formula & symmetry & system & theory & remark & result \\
\hline
SiCl2I2 adsorbed on Si-terminated HfSi(210) (axes b < c < a) & - & - & RPBE//rev-vdW-DF2 & the same calculation in rev-vdW-DF2 missed its lab check on binding energies; a pose with a barely broken bond is lower; some starts fell apart, so it may be short-lived & harmonic-oscillator adsorption free energy at 10 Pa, 200 °C 0.46 eV; harmonic-oscillator adsorption free energy at 10 Pa, 300 °C 0.72 eV; harmonic-oscillator adsorption free energy at 10 Pa, 400 °C 0.98 eV \\
ordered Hf0.5Zr0.5O2 & Pc & vacancy on the O sublattice next to a La-for-Zr substitution, O site, 1 Hf + 2 Zr neighbours at a mean 2.11 Å, net moment 1 μB at charge -2 and 0 μB at charge -3 & HISS + one-dimensional multiphonon theory with HSE06 coupling & one charge is never the lowest (negative U); such values missed their lab check badly, and real capture can be far faster & electron capture cross-section σ_n at 300 K via direct multiphonon emission, defect charge q = -2 before capture 5.4e-19 cm² \\
hydroxylated monoclinic ZrO2(-111), with 4.5 bridging OH per nm² & - & C atom (bonded to 3 H and O) of intact adsorbed SiMe3(OMe), coverage 0.75 per nm² & r2SCAN ΔSCF on r2SCAN+rVV10 geometries & its lab check passed, but had no case like this; a bond of the surface opens & C 1s core-level binding energy (CLBE, from the surface's pre-adsorption vacuum level, aligned to one measured peak) 291.17 eV \\
the reaction CH3OH* → CH3O* + H* on Ru(0001) precovered with 2.9 PF3 per nm² & - & 1.02 nm² cell & harmonic transition-state theory on r2SCAN+rVV10//rev-vdW-DF2 & the same calculation in rev-vdW-DF2 missed its lab check on clean surfaces' barriers & log10 k_f(200 °C) in s⁻¹ 4.9; log10 k_f(300 °C) in s⁻¹ 6.3; log10 k_f(400 °C) in s⁻¹ 7.3; 300 °C reverse rate constant per site at unit coverages, log10(k/s⁻¹) 1.2 \\
amorphous In-Ga-Zn oxide (In:Ga:Zn = 2:3:1) & - & O atom (bonded to 1 In and 2 Ga; 2.75 Å from the defect) at an O vacancy holding one H (charge -1; as H on metal; the missing O was bonded to 2 In and 2 Ga; nearest metals Ga at 1.8 Å, In at 2.4 Å, Ga at 2.5 Å, In at 3.1 Å and In at 3.3 Å) & LAK on r2SCAN geometries & such values missed their lab check; a learned potential made the glass; it may ionize in a larger cell; metals trap two of the electrons, and in HSE06 such forms are almost never as stable as charge +1 & C_Q(¹⁷O) 4.04 MHz \\
vitreous MgSiO3 & - & reaction Si-O + H2 → Si-H + H-O of one molecule with one Si-O bond, one representative site: d(Si–O) = 1.63 Å, attacked Si neighbors 4 O, leaving O neighbors 1 Si + 2 Mg, ∠Si–O–X = 117°, 125° from this bond & PBE0-D3(BJ) on r2SCAN+rVV10 geometries & barely checked against measurements; a learned potential made the glass; other bonds change too; probably about 0.2 eV too low, to judge by coupled cluster on molecules; the search is unsure in glasses with a metal; the highest of 3 saddles; includes the molecule's move from another atom, where it may react more easily; a higher saddle may lie on the way & activation energy relative to the molecule's lowest-energy state next to the bond 2.07 eV \\
hydroxylated α-quartz SiO2(10-10) with 7.6 vicinal Si–OH per nm² & - & band of the O-H stretch of hydrogen-bonded OH bonded to Hf and Si (the lower in wavenumber of 2 such; one mode per cell) at the reacting site after the step O-H* + HfCl4 → O-HfCl3* + HCl, A_cell = 1.3 nm² & DFT (PBEsol) & not checked against measurements; the product may have lower forms & out-of-plane IR intensity per cell 4.9 km/mol \\
amorphous Si3N4 with 4.3 NH2/nm² and 4.3 NH/nm² & - & band of the antisymmetric deformation of CH3 bonded to Si (6 modes per cell) at the reacting site after the step N-H* + SiMe3(NMe2) → N-SiMe3* + HNMe2, A_cell = 1.2 nm² & r2SCAN+rVV10 & such values missed their lab check in r2SCAN+rVV10; one small patch, and a learned potential made the glass; the product may have lower forms & intensity-weighted harmonic frequency ΣI_iω_i/ΣI_i 1449 cm⁻¹; vibrational wavenumber in the harmonic approximation with hydrogen exchanged for deuterium 1045 cm⁻¹ \\
amorphous ternary oxide containing indium and gallium in a mole ratio of 1 to 1 & - & In atom (bonded to 6 O at 2.11 to 2.35 Å), quenched, defect-free, sample ID 6 & r2SCAN with semicore states & such values missed their lab check, which had only other elements; a learned potential made the glass & C_Q(¹¹⁵In) 285 MHz \\
gaseous CuCp(CNMe) & - & name: (cyclopentadienyl)(methyl isocyanide)copper & G0W0@ωB97X-D3(BJ)//ωB97X-D3(BJ) & not checked against measurements & electron binding energy of occupied level 13, numbered downward from the highest with degenerate levels taken together 19.1 eV; electron binding energy of occupied level 14, numbered downward from the highest with degenerate levels taken together 21.5 eV; electron binding energy of occupied level 15, numbered downward from the highest with degenerate levels taken together 25.5 eV; electron binding energy of occupied level 16, numbered downward from the highest with degenerate levels taken together 25.9 eV; electron binding energy of occupied level 17, numbered downward from the highest with degenerate levels taken together 30.5 eV \\
amorphous In-Ga-Zn-O (In:Ga:Zn = 2:1:2) & - & O atom (bonded to 1 In and 2 Ga; 3.43 Å from the defect) at an O vacancy (charge +2; the missing O was bonded to 2 In and 1 Ga; nearest metals Ga at 2.0 Å, In at 2.4 Å, In at 2.4 Å, Zn at 3.1 Å and Ga at 3.3 Å) & r2SCAN meta-GGA & such values missed their lab check; a learned potential made the glass & C_Q(¹⁷O) 5.13 MHz; η (EFG) 0.27 \\
hydroxylated bixbyite In2O3(111), with 3.4 bridging OH per nm² & - & surface In atom (bonded to 4 O, and to Cl of the adsorbate; 1.6 Å below the adsorbate-free surface's top heavy atom) beside reacted HfCl4 (split into Cl3Hf (on In and O) and Cl (on In)), coverage 0.56 per nm² & HSE06 ΔSCF on r2SCAN+rVV10 geometries & its lab check passed, but had no case like this; other products may be lower & E_B(In 3d5/2) − E_B(substrate In 3d5/2) 0.54 eV \\